First-principles data

MoSeTe, 2D form
functional: r2SCAN
remark: doubtful
EA: 4.76 eV

LuInGa₂O₆ [No. 146]
functional: PBEsol
unit-cell parameter a: 5.247 angstrom
cell parameter along the c axis: 14.21 angstrom
ρ: 7.724 g/cc
⟨dNN⟩: 1.991 angstrom
d_min(Lu–first shell): 2.131 angstrom
largest Lu–ligand distance in the first coordination shell: 2.269 angstrom

Fe₈PtNi₃ [No. 164]
functional: r2SCAN
DOS near EF (about ±0.4 eV): 0.850 states/eV per atom
spin polarization around the Fermi energy: -67.77 %
maximum spin magnetic moment on a single atom: 3.024 Bohr magnetons

InAl2AsSb2 [P3m1]
functional: LDA
remark: doubtful
elastic stiffness coefficient c44: 25.28 GPa
Poisson's ratio (Voigt–Reuss–Hill average): 0.298
Vickers hardness HV from an empirical formula: 3.936 GPa
speed of sound (longitudinal, polycrystalline): 4.367 km s⁻¹
vt (polycrystal): 2.342 km s⁻¹
ΘD (elastic): 255.3 K

Hf₂Zr₅CN₆ [No. 8], -1.2% biaxial strain parallel to (001)
functional: PBEsol
largest Zr–ligand distance in the first coordination shell: 2.322 angstrom
(001) out-of-plane strain: 0.876 %

MgHgI4 [P-4m2], +0.75% biaxial strain in the (001) plane
functional: PBE+D3(BJ)
remark: without LO-TO splitting
top zone-centre optical mode: 295 cm^-1

ordered WS₀.₂₅Se₁.₇₅ [No. 156], uniaxially strained by -3% along [112̄0]
functional: LDA
directional harmonic mean hole mass ⟨1/mh*⟩⁻¹: 1.025 m0

RuNb4VN6 [P3m1]
functional: PBE
remark: doubtful: it includes the strain energy of another functional's geometry
formation enthalpy: -0.67 eV/atom

InGaSb2 [Cm], Cm order
functional: r2SCAN
cell volume per atom: 32.0 Å3/atom

FePtNi₂ [No. 216]
functional: PBEsol
remark: doubtful: a missing or small moment may come from starting with too little spin, or none
cell volume per atom: 11.7 Å3/atom

KCaBr₂I [No. 51]
functional: HSE06@PBE
calculated minimum direct energy gap: 4.226 eV

Ag₄V₂O₇ [No. 164]
functional: PET-MAD-S 1.6 (machine-learned potential)
remark: without LO-TO splitting
top zone-centre optical mode: 913 cm^-1